Simulation summary

## Au(111) on Ti-ended CaTiO3(010) (orthorhombic perovskite structure)
r2SCAN+rVV10 results
vertical distance across the interface: 2.32 Å

## Sb(0001) on a SiO2(110) (rutile type) substrate
r2SCAN+rVV10 results
vertical distance across the interface: 2.71 Å

## Ir(111) on ZrO2(210) (polar orthorhombic hafnia structure)
r2SCAN+rVV10 results
vertical distance across the interface: 2.14 Å

## Re(0001) on La2SiO5(100) (X1 oxyorthosilicate structure)
r2SCAN+rVV10 results
vertical distance across the interface: 2.24 Å

## Ru(0001) on ThO2(111) (fluorite structure)
r2SCAN+rVV10 results
vertical distance across the interface: 1.85 Å

## Ru(0001) on PbWO4(101) (scheelite structure)
r2SCAN+rVV10 results
vertical distance across the interface: 2.04 Å